Simulation summary

Task: estimate the HSE06 hybrid DFT result for RbPbP (rubidium lead phosphide) (space group P63mc).
Answer: theoretical density 5.343 g/cm³, mean nearest-neighbor separation 2.926 Å, a 4.186 Å, length of lattice vector c 13.25 Å and P-site bond length averaged over the 3 nearest neighbours 2.740 Å

Task: estimate the r2SCAN meta-GGA result for Hf3SSeTe4 (space group P3m1) (remark: doubtful: it includes the strain energy of another functional's geometry).
Answer: ΔHf -1.21 eV/atom

Task: estimate the DFT (PBEsol) result for ZrRuCo4 intermetallic (space group F-43m).
Answer: net spin moment 1.06 μB per atom

Task: estimate the HSE06 hybrid DFT result for SrAu2Zn2 intermetallic (space group P4/nmm).
Answer: theoretical VBM–CBM gap 0.00 eV